{"formula": "amorphous 3:2:1 indium-gallium-zinc oxide", "case": "O atom (bonded to 2 In and 1 Ga at 1.84 to 2.15 Å), defect-free, melt-quenched sample 4", "xc": "HSE06 on r2SCAN geometries", "remark": "such values missed their lab check; a learned potential made the glass", "quadrupole coupling C_Q of ¹⁷O [MHz]": 5.51}